| Crystal | Symmetry | Theory | Formation energy [eV/atom] |
|---|---|---|---|
| PdIrCe2Ge4 | Amm2 | r²SCAN | -0.83 |
| Mn4Pd15Au | P4/mmm | r²SCAN | -0.31 |
| Ba6As2PO | P21/c | r2SCAN+rVV10 | -1.49 |
| RbLi2O3H3 | P21/m | r²SCAN | -1.59 |
| Pt2Pd3Sb | Cmmm | r²SCAN | -0.26 |
| SnGaPd4Mg2 | R-3m | r²SCAN | -0.68 |
| CaMgAu | P-62m | r²SCAN | -0.67 |
| BaCuC2O6 | P-1 | r2SCAN+U | -1.88 |